With r²SCAN+rVV10, we obtain for amorphous Zr51Pb49 oxide (remark: a learned potential made the glass) a harmonic heat capacity at 500 K of 0.335 kJ/(kg K) and a harmonic heat capacity at 600 K of 0.343 kJ/(kg K). With r²SCAN+rVV10, we obtain for Si0.54Y0.4B0.06O0.979N0.527 glass (remark: a learned potential made the glass) a harmonic heat capacity at 100 K of 0.202 kJ/(kg K), a harmonic heat capacity at 150 K of 0.315 kJ/(kg K), a harmonic heat capacity at 200 K of 0.408 kJ/(kg K), a harmonic heat capacity at 250 K of 0.484 kJ/(kg K), a harmonic heat capacity at 300 K of 0.546 kJ/(kg K) and a harmonic heat capacity at 400 K of 0.634 kJ/(kg K). With r²SCAN+rVV10, we obtain for (HfO2)0.765(Nb2O5)0.235 glass (remark: a learned potential made the glass) a harmonic heat capacity at 500 K of 0.390 kJ/(kg K) and a harmonic heat capacity at 600 K of 0.404 kJ/(kg K). Calculations on (Ta2O5)0.351(BaO)0.257(TiO2)0.23(GeO2)0.162 glass with r²SCAN+rVV10 (remark: a learned potential made the glass) yield a harmonic heat capacity at 100 K of 0.153 kJ/(kg K), a harmonic heat capacity at 150 K of 0.219 kJ/(kg K), a harmonic heat capacity at 200 K of 0.269 kJ/(kg K), a harmonic heat capacity at 250 K of 0.307 kJ/(kg K), a harmonic heat capacity at 300 K of 0.336 kJ/(kg K) and a harmonic heat capacity at 400 K of 0.375 kJ/(kg K). With r²SCAN+rVV10, we obtain for (TiO2)0.73(PbO)0.27 glass (remark: a learned potential made the glass) a harmonic heat capacity at 100 K of 0.186 kJ/(kg K), a harmonic heat capacity at 150 K of 0.275 kJ/(kg K), a harmonic heat capacity at 200 K of 0.345 kJ/(kg K), a harmonic heat capacity at 250 K of 0.397 kJ/(kg K), a harmonic heat capacity at 300 K of 0.435 kJ/(kg K) and a harmonic heat capacity at 400 K of 0.484 kJ/(kg K). With r²SCAN+rVV10, we obtain for (Al2O3)0.439(TiO2)0.561 glass (remark: a learned potential made the glass) a harmonic heat capacity at 500 K of 0.918 kJ/(kg K) and a harmonic heat capacity at 600 K of 0.962 kJ/(kg K). With DFT-r2SCAN, we obtain for glassy Co70B12P18 (at.%) (remark: a learned potential made the glass) a harmonic heat capacity at 100 K of 0.226 kJ/(kg K), a harmonic heat capacity at 150 K of 0.325 kJ/(kg K), a harmonic heat capacity at 200 K of 0.386 kJ/(kg K), a harmonic heat capacity at 250 K of 0.424 kJ/(kg K), a harmonic heat capacity at 300 K of 0.448 kJ/(kg K) and a harmonic heat capacity at 400 K of 0.476 kJ/(kg K). With r²SCAN+rVV10, we obtain for Te50S40Si10 glass (remark: a learned potential made the glass) a harmonic heat capacity at 500 K of 0.303 kJ/(kg K) and a harmonic heat capacity at 600 K of 0.306 kJ/(kg K).